Compound	Space group	Case	experimental value	Method	Remark	E<sub>vac</sub> − E<sub>CBM</sub> [eV]
GeSiN2O	P21	(100) surface, 4.8 Å film	-	DFT (PBEsol)	-	4.25
Sr<sub>2</sub>HfTiO<sub>6</sub> (1 0 0)	I4/m	5.6 Å film	-	DFT (PBEsol)	-	1.78
GeSiO4	Pmn21	(100) surface, 6.9 Å film	-	PBE+D3(BJ)	-	5.58
ScGaAlN3	P3m1	(11-20) surface, 8.1 Å film	-	DFT (PBEsol)	-	2.75
BaAlSiH (11-20)	P3m1	10.8 Å film	-	HSE03	-	3.10
wurtzite AlN (10-10)	P6<sub>3</sub>mc	8.1 Å film	AlN (wurtzite, P63mc): electron affinity = 1.9 eV (298 K)	DFT-LDA	-	3.26
PbSnO2	R3m	(11-20) surface, 5.7 Å film	-	HSE06@PBE	-	3.14
InGa2N3	Cmc21	(100) surface, 14.9 Å film	-	HSE06@PBE	-	4.58
HgZn2SeTe2	Imm2	(100) surface, 4.3 Å film	-	DFT (PBEsol)	-	3.80
Al<sub>2</sub>CS (11-20)	R3m	10.4 Å film	-	r2SCAN+D3(BJ)	-	3.67
ordered Hf<sub>0.5</sub>Zr<sub>0.5</sub>O<sub>2</sub> (0 0 1)	P2<sub>1</sub>/c	8.0 Å film	-	DFT-LDA	-	3.35
ordered Mg<sub>0.75</sub>Zn<sub>0.25</sub>S (11-20)	R-3m	9.1 Å film	-	DFT (PBEsol)	-	3.83
ScGaN2	P3m1	(11-20) surface, 5.1 Å film	-	DFT-LDA	-	2.97
InGaAlP<sub>3</sub> (0 1 0)	Imm2	9.9 Å film	-	r2SCAN meta-GGA	-	4.29
Tl2AlInSe4	I-42m	(100) surface, 4.0 Å film	-	HSE06@PBE	-	4.41
Si3GeSn2	Imm2	(100) surface, 8.2 Å film, hydrogen-capped	-	DFT (PBE)	-	3.47
ScCu<sub>3</sub>In<sub>2</sub>O<sub>6</sub> (0 1 0)	C2/m	14.8 Å film	-	DFT (PBEsol)	-	3.70
SnPbS<sub>2</sub> (1 1 0)	P4/mmm	11.8 Å film	-	DFT (PBEsol)	-	3.30
SnGeTe2	Cm	(010) surface, 6.4 Å film	-	HSE03	-	4.16
Al<sub>2</sub>NP (11-20)	R3m	5.2 Å film	-	DFT (PBEsol)	-	4.45
ordered Hg<sub>0.5</sub>Zn<sub>0.5</sub>Te (11-20)	P3m1	9.0 Å film	-	HSE06 hybrid DFT	-	3.85
strontiofluorite (SrF<sub>2</sub>)	-	(1 1 0) slab, 10.4 Å film	-	DFT (PBE)	-	1.00
SnPtS4	C2/m	sheet, 3 layers	-	MS2	-	4.99
LaScTe<sub>3</sub>	P3m1	2D sheet, 2 layers	-	PBE+D3(BJ)	doubtful	4.15
HfS3	P21/m	sheet, 2 layers	-	r2SCAN meta-GGA	-	4.79
CsHClF	Ima2	(010) surface, 3.4 Å film	-	HSE06 hybrid DFT	-	1.37
ordered Sb<sub>2</sub>Te<sub>1.75</sub>S<sub>1.25</sub>	-	2D sheet	-	PBE0@PBE	doubtful	3.81
MgO (0 0 1)	Fm-3m	8.4 Å film	MgO (Fm-3m): electron affinity = 0.85 eV	vdW-DF-cx	-	1.27
In<sub>2</sub>GaPAs<sub>2</sub> (11-20)	P3m1	6.2 Å film	-	DFT (PBEsol)	-	4.68
ordered GaTe<sub>0.5</sub>Se<sub>0.5</sub>	Cm	2D sheet, 2 layers	-	PBE+D3(BJ)	doubtful	3.91
B<sub>2</sub>NP (11-20)	R3m	8.7 Å film	-	DFT (PBE)	-	4.58
2H-WTe<sub>2</sub>	P6<sub>3</sub>/mmc	2D sheet, 1 layer	-	rSCAN	-	3.63